Calculated properties

Compound & Space group & Case & Method & Remark & Result \\
\hline
the gas-phase oxidative addition Cu(acac) + CH3CH2I → Cu(C2H5)(acac)I & - & acac: acetylacetonate & transition-state theory with Eckart tunneling on ωB97M-V//ωB97X-D3(BJ) & this method missed its lab check on rates; overstated, as the saddle lies below the reactants; may be far slower at low pressure; backside and radical paths weren't searched & base-10 logarithm of the high-pressure-limit probability of reaction per collision at 100 °C -2.4; base-10 logarithm of the high-pressure-limit probability of reaction per collision at 200 °C -3.0; base-10 logarithm of the high-pressure-limit probability of reaction per collision at 300 °C -3.4; base-10 logarithm of the high-pressure-limit probability of reaction per collision at 400 °C -3.7 \\
aqueous conversion of [Cu(NH2OH)3]⁺ (trigonal planar, singlet, ligand bound by 3 amine N, protonated at O on N ×3) to [Cu(NH2OH)3]⁺ (T-shaped, singlet, ligand bound by 1 O on N and 2 amine N, protonated at O on N ×2 and amine N) & - & ligand, in any protonation state: hydroxylamine & LC-ωPBE-D3(BJ)/SMD//B3LYP-D4 with no outer waters & not checked against measurements & Gibbs energy change under standard-state conditions at 25 °C 7.0 kJ mol⁻¹ \\
gaseous WO2(NEt2)2 & - & name: bis(diethylamido)dioxotungsten & ωB97M-V//ωB97X-D3(BJ) & not checked against measurements & IP_vert 8.19 eV; adiabatic ionisation potential (AIP) 7.92 eV; adiabatic electron affinity EA_ad 0.63 eV; anion vertical electron detachment energy (VEDE) 1.70 eV \\
dissociation of adsorbed CoCl$_2$ into adsorbed CoCl and Cl on CH$_3$-precovered Al/Co-terminated CoAl(110) (6.6 CH$_3$/nm²) & - & periodic surface cell of 0.91 square nanometres & harmonic transition-state theory on rev-vdW-DF2 & this method missed its lab check on clean surfaces' barriers; the layer rearranges into a higher form than its reference, and a lower one may exist & log10(k$_f$/s⁻¹) at 200 °C 5.8; log10(k$_f$/s⁻¹) at 300 °C 7.0; log10(k$_f$/s⁻¹) at 400 °C 7.8 \\
4H-silicon carbide & - & defect pair of As on the Si site and vanadium on the Si site, hk configuration on Si sites, total magnetic moment 1 μ_B for q = +1 and 2 μ_B for q = 0 & DD-r2SCAN + one-dimensional multiphonon theory with HSE06 coupling & from an extrapolated curve; other routes probably dominate; such values missed their lab check badly, and real capture can be far faster & direct multiphonon-emission cross section for valence-band hole capture at 300 K, q = 0 2.1e-21 cm² \\
diffusion of the interstitial Cu along the Σ17 (410)[001] symmetric tilt grain boundary in rock-salt TiN & - & - & PBEsol & not checked against measurements & migration barrier along [001] 0.61 eV \\
acid hydrolysis of the Si–O bond in the SiO$_2$ cluster model Si(OSiH$_3$)(OH)$_2$-OSiH$_3$ by aqueous H$_3$O⁺ & - & 6 additional explicit water molecules, 1 M etchant, associative mechanism & r2SCAN-D4/SMD//B3LYP-D4 & this method missed its lab check; in ωB97M-V/SMD it lies below a neighboring minimum, so is no barrier from that side; probably too high, as the hydronium must stay beside the bond & ΔG$_{TS1}$ relative to the sum of the isolated reactants (Si–O bond making, T = 25 °C) 69.1 kJ mol⁻¹; TS3 free energy vs. free reactants (H transfer with Si-O bond rupture, 25 °C) 70.7 kJ mol⁻¹ \\
low-density amorphous structure of InGaZnO$_4$ at 5.24 grams per cubic centimetre & - & nearest metal to an H on metal at an O vacancy holding two H (charge 0) & HSE06 on r2SCAN geometries & such values missed their lab check; a learned potential made the glass; some sites include a lasting rearrangement of the glass & magnitude of the ⁷¹Ga quadrupole coupling constant C_Q, averaged over 9 sites where the metal is Ga 17.5 MHz; minimum magnitude of C_Q(⁷¹Ga) over 9 such Ga sites 12.5 MHz; magnitude of the strongest ⁷¹Ga NMR quadrupolar coupling C_Q among 9 such Ga sites 27.2 MHz; site-to-site variation (1σ) in the magnitude of the ⁷¹Ga nuclear quadrupole coupling constant C_Q among 9 gallium sites 5.3 MHz \\
clean (110) face of TiO$_2$ in the rutile structure & - & surface Ti atom (bonded to 5 O, and to Si of the adsorbate; 1.2 Å below the adsorbate-free surface's top heavy atom) beside the adsorbed product of the step Si2Cl6 → SiCl3* + SiCl3* (SiCl3 = trichlorosilyl), at a coverage of 0.87/nm² & PBEsol ΔSCF on r2SCAN+rVV10 geometries & its lab check passed, but had no case like this; the product may have lower forms; less sure for a transition metal in a compound & Ti 2p3/2 core-level shift with respect to the substrate line -0.41 eV \\
rutile germanium dioxide & - & $\mathrm{Cu_{Ge}}$ center, spin-polarized, total moment 2 μB at charge state -1 and 1 μB at charge state -2 & r2SCAN + one-dimensional multiphonon theory with HSE06 coupling & other routes probably dominate; such values missed their lab check badly, and real capture can be far faster & direct multiphonon-emission cross section for valence-band hole capture at 300 K, q = -2 9.3e-24 cm² \\
tantalum diboride & P6/mmm, hexagonal & $\mathrm{Cl_{i}}$ center, ground-state site, Cl–B coordination number 1, chlorine uptake from HCl with H$_2$ evolution & RPBE on rescaled r2SCAN geometries & not checked against measurements; the real crystal is probably full of vacancies, unlike this ideal one; the small cell strains the interstitial, raising its energy & dissolution energy neglecting zero-point vibrations 11.97 eV; E$_{sol}$ incl. r2SCAN ZPE 12.01 eV \\
gas-phase ligand exchange Ni(Me-amd)2 + BH3 → NiH(Me-amd) + BH2N(C(CH3)(NCH3))(CH3) & - & Me-amd: N,N'-dimethylacetamidinate & PW6B95-D3(BJ) on a saddle from the learned potential OrbMol-v2 & not checked against measurements; DFT didn't confirm this saddle & E(TS2) − E(separated reactants), triplet path, step 2 of 2 -67.4 kJ mol⁻¹ \\
bixbyite indium oxide & - & $\mathrm{Au_{In}}$ center, charge +1, spin 1/2, on the In site with 6 O at a mean 2.18 Å, about Ci symmetry, nucleus: In with 6 O at 2.12 to 2.28 Å, 3.38 Å from the atom with the most spin, mean of 2 alike & PBEsol on HSE06 geometries & this charge is never the stable one & e²Qq/h of ¹¹⁵In 172 MHz; Voronoi atomic spin population ρ -0.001 electrons \\
an O vacancy near the interface of SiO2 on the polar faces of 4H-SiC & - & 5.6 Å into the amorphous SiO2 from interface 2, the C face, (000-1), of 4H-SiC against SiO2, total charge 0, reaction: Si-Si + a free H atom → Si• + H-Si, or a bridge of H & r2SCAN & one path at one site in one model; not checked against measurements & E$_a$ (forward) 0.11 eV; E$_a$,rev 1.21 eV; energy difference between final and initial states, E$_f$ − E$_i$ -1.10 eV \\
fluorinated monoclinic HfO$_2$(001) with 7.6 bridging F per nm², then modified by replacing O with 2 F at 0.9 per nm² & - & recoil ejection of HfF3 from the surface, Hf at z$_{top}$ − 2.30 Å (z$_{top}$ = highest atom), HfF$_3$ kicked as one unit along the outward normal with its shared ligands, bonded to the surface via 4 Hf-O and 3 F-Hf, A = 1.06 nm², T = 0 K, 23.94 eV recoil, single trajectory, fragment = kicked atoms + ligands that went with them − any that came off & r2SCAN molecular dynamics & may be off, as the trajectory didn't conserve energy well & maximum force holding the departing fragment back 8.94 eV/Å; elevation gain of the outgoing fragment where the pull-back force peaks 0.66 angstrom \\
NbB2 & P6/mmm & In migration by the vacancy mechanism, on Nb's site, paired with a vacancy of Nb & RPBE on r2SCAN geometries & not checked against measurements & binding energy of the solute–vacancy pair (positive values mean binding) 0.19 eV \\
BP (F-43m) at 6.25% C occupancy of the P site (2.7×10²¹ C atoms per cm³) & - & periodic dopants in the neutral charge state, lattice vectors of the r2SCAN-relaxed undoped host, spin-orbit effects omitted & r2SCAN & not checked against measurements & Fermi-surface band velocity as a fraction of the undoped band's, corrected for folding by the dopant superlattice 0.99; Bloch spectral weight of the unfolded band at the Fermi level E$_F$ 98 %; C contribution to the band at the Fermi level 4.2 %; host band weight on the substitution site before doping (at the Fermi surface) 3.6 % \\
HZO & Pc, monoclinic & $\mathrm{N_{O}}$–$\mathrm{Sr_{Hf}}$ complex, atomically ordered alloy, global-minimum geometry for each charge state q & HSE06 & not checked against measurements & relaxation volume ΔV$_{rel}$ of the 0 charge state 16.6 Å³ \\
germanium & Fd-3m, cubic & periodically ordered alloy containing 1 P_Ge per 16 Ge lattice sites, Ge$_{15}$P (F-43m), uncharged cell, pure shear stress on (111) along [11-2], other stresses zero & r2SCAN & - & Ge–Ge distance for the most elongated Ge–Ge neighbor pair under 0% shear strain 2.468 angstrom; Ge–Ge distance for the most elongated Ge–Ge neighbor pair under 1.4% shear strain 2.472 angstrom; Ge–Ge distance for the most elongated Ge–Ge neighbor pair under 3.5% shear strain 2.477 angstrom; Ge–Ge distance for the most elongated Ge–Ge neighbor pair under 7% shear strain 2.485 angstrom; Ge–Ge distance for the most elongated Ge–Ge neighbor pair under 10.5% shear strain 2.492 angstrom; Ge–Ge distance for the most elongated Ge–Ge neighbor pair under 14% shear strain 2.498 angstrom \\
the reaction Ru(C6H6)(chd)* → Ru(cyclo[CH2CHCHCHCHCH])(C6H6)* + H* on Ru(10-15) precovered with 5.9 O per nm² & - & 1.69 nm² cell, chd: 1,3-cyclohexadiene & harmonic transition-state theory on rev-vdW-DF2 & this method missed its lab check on clean surfaces' barriers; the layer rearranges into a higher form than its reference, and a lower one may exist; an adsorbate's ring lies on the surface, and has nearly left its metal; the barrier may be far too high, as the path may not begin at the reactant's lowest pose; the search may have missed a lower arrangement of the layer; the barrier may be too low, as DFT didn't follow the whole path; may be too fast, as any rise to the separated fragments isn't counted & log10(k$_f$/s⁻¹) at 200 °C 9.2; log10(k$_f$/s⁻¹) at 300 °C 10.0; log10(k$_f$/s⁻¹) at 400 °C 10.6 \\
amorphous In-Ga-Zn-O (In:Ga:Zn = 2:3:1) & - & In atom (neighbours O at 2.06, 2.07, 2.09 and 2.09 Å; H at 1.86 Å; nearest metal Ga at 3.21 Å; 1.86 Å from the defect) at interstitial H (charge -1; as H on metal; nearest metals In at 1.9 Å, In at 2.0 Å, Ga at 2.7 Å, In at 3.1 Å and Zn at 3.2 Å) & HSE06 ΔSCF on r2SCAN geometries & not checked against measurements; a learned potential made the glass; usually not the lowest form at this charge; includes a lasting rearrangement of the glass; without the cell's charged background, about 0.2 eV higher per unit of positive charge & indium 3d core-level binding energy minus its mean value in the film without defects -0.40 eV \\
hexagonal lanthanum oxide & P-3m1, trigonal & $\mathrm{Al_{La}}$–$\mathrm{N_{O}}$ complex, most stable geometry for each charge state & r2SCAN & the supercell may bias an open shell's anisotropy; not checked against measurements & lowest diagonal component of the elastic dipole tensor in its principal axes, for charge state +2 and a Fermi level at the valence band edge (positive if it swells the crystal) -11.2 eV; middle eigenvalue of the elastic dipole tensor, charge state +2, E$_F$ at the valence band maximum (positive for lattice expansion) -2.7 eV; largest elastic dipole eigenvalue at charge +2, Fermi energy at the valence-band maximum (positive if the lattice expands) 4.1 eV \\
1T-hafnium disulfide & - & $\mathrm{Gd_{Hf}}$ center & r2SCAN+rVV10 with HSE06 band edges & this method missed its lab check & maximum stable charge state, q$_{max}$ 0.00 e; minimum stable charge q$_{min}$ -1 e \\
S diffusing outward at the Al-terminated γ-phase TiAl(110) surface & - & indices of the four-atom cell, 1.5 S atoms/nm², from its most stable site 2.15 to 5 Å deep to that up to 2.15 Å deep & r2SCAN+rVV10 on rescaled rev-vdW-DF2 geometries & not checked against measurements; the slab may have a lower magnetic state; metastable, as a structure with a displaced host atom lies lower & effective barrier for the overall process, ZPE not included 1.86 eV \\